Calculated properties

compound, space group, functional, result
SrMg2S3, P-3m1, r2SCAN, average Sr Bader charge 1.48 e; average Mg Bader charge 1.71 e; average S Bader charge -1.64 e
RhPdGe2, Pmn21, r2SCAN, average Rh Bader charge -0.42 e; average Pd Bader charge -0.38 e; average Ge Bader charge 0.40 e
Cs3TlTh2Te6, C2/m, r2SCAN+rVV10, average Cs Bader charge 0.76 e; average Tl Bader charge 0.45 e; average Th Bader charge 2.05 e; average Te Bader charge -1.14 e
CdInIO6, P-31c, r2SCAN, average Cd Bader charge 1.45 e; average In Bader charge 2.01 e; average I Bader charge 3.62 e; average O Bader charge -1.18 e
Rb2KUCl6, C2/m, r2SCAN+U, average Rb Bader charge 0.89 e; average K Bader charge 0.86 e; average U Bader charge 2.13 e; average Cl Bader charge -0.80 e
YIrSn2, Cmcm, r2SCAN, average Y Bader charge 1.68 e; average Ir Bader charge -1.65 e; average Sn Bader charge -0.01 e
Ni3Cu, C2/m, r2SCAN, average Ni Bader charge -0.01 e; average Cu Bader charge 0.03 e
BiAlGeO5, Pbam, r2SCAN, average Bi Bader charge 2.04 e; average Al Bader charge 2.59 e; average Ge Bader charge 2.50 e; average O Bader charge -1.42 e
Ba2PdAu7, P-4m2, r2SCAN, average Ba Bader charge 1.41 e; average Pd Bader charge -0.14 e; average Au Bader charge -0.38 e
CoRhIO6, P-31c, r2SCAN, average Co Bader charge 1.50 e; average Rh Bader charge 1.45 e; average I Bader charge 3.40 e; average O Bader charge -1.06 e
BaPd4SnAs2, P4/mmm, r2SCAN, average Ba Bader charge 1.31 e; average Pd Bader charge -0.32 e; average Sn Bader charge 0.71 e; average As Bader charge -0.37 e
Nb3MoRu2, Cmmm, r2SCAN, average Nb Bader charge 0.99 e; average Mo Bader charge -0.52 e; average Ru Bader charge -1.22 e
C10H4F2O2S, Pnma, r2SCAN+rVV10, average C Bader charge 0.28 e; average H Bader charge 0.13 e; average O Bader charge -1.17 e; average S Bader charge 0.34 e; average F Bader charge -0.68 e
Hf4C3S, R-3m, r2SCAN, average Hf Bader charge 1.97 e; average C Bader charge -2.16 e; average S Bader charge -1.38 e
V3Rh3Pd2, Immm, r2SCAN, average V Bader charge 1.10 e; average Rh Bader charge -0.80 e; average Pd Bader charge -0.46 e
Nb12Al3Sb, Pmmm, r2SCAN, average Nb Bader charge 0.14 e; average Al Bader charge -0.15 e; average Sb Bader charge -1.22 e
LaSc2Au4Zn, R-3m, r2SCAN, average La Bader charge 1.65 e; average Sc Bader charge 1.64 e; average Au Bader charge -1.30 e; average Zn Bader charge 0.28 e
VCrNiIr, Pmmm, r2SCAN, average V Bader charge 1.08 e; average Cr Bader charge 0.70 e; average Ni Bader charge -0.41 e; average Ir Bader charge -1.37 e
Cu8AuZn4, Pmm2, r2SCAN, average Cu Bader charge -0.05 e; average Au Bader charge -0.49 e; average Zn Bader charge 0.23 e
LaMgPt4, F-43m, r2SCAN, average La Bader charge 1.58 e; average Mg Bader charge 1.54 e; average Pt Bader charge -0.78 e
Ca5MnBr12, C2/m, r2SCAN+U+rVV10, average Ca Bader charge 1.56 e; average Mn Bader charge 1.36 e; average Br Bader charge -0.76 e
Fr2RbFeF6, Fm-3m, r2SCAN+U, average Fr Bader charge 0.94 e; average Rb Bader charge 0.90 e; average Fe Bader charge 2.13 e; average F Bader charge -0.82 e
Sc5Co5Ga, Cmcm, r2SCAN, average Sc Bader charge 1.48 e; average Co Bader charge -1.37 e; average Ga Bader charge -0.55 e
Ba2Cd3Bi4, Cmce, r2SCAN+rVV10, average Ba Bader charge 1.25 e; average Cd Bader charge 0.15 e; average Bi Bader charge -0.73 e